Calculated properties

Within PET-OMAD-S (machine-learned potential), Zn-site Au in Ca3Mg7Zn2 (R-3m, rhombohedral) (1 in 8) is found to have a ΔE_sub of -1.11 eV.